compound	system	functional	remark	⁶⁹Ga isotropic hyperfine coupling [MHz]	b(⁶⁹Ga) (axial hf term, A∥ = a + 2b) [MHz]
wurtzite GaN	Fe_Ga–P_N pair, charge +1, spin 2, about C3v symmetry, nucleus: Ga with 3 N at 1.92 to 1.93 Å and 1 P at 2.26 Å, 3.71 Å from the atom with the most spin, mean of 3 alike	PBEsol on HSE06 geometries	may be spin-contaminated; the isotropic part lacks core polarization	6.11	2.37